NbVTe₂Cl₆O₂F₈ in Pm, #6 by r²SCAN+rVV10 => mean atomic volume 18.1 A^3/atom
K₂In₂TeS₃ in C2/c, #15 by r²SCAN+rVV10 => mean atomic volume 30.3 A^3/atom
CaPdCu₃Bi in R3m, #160 by r²SCAN => mean atomic volume 16.9 A^3/atom
Fe₂BiO in I4₁/amd, #141 by r²SCAN => mean atomic volume 17.7 A^3/atom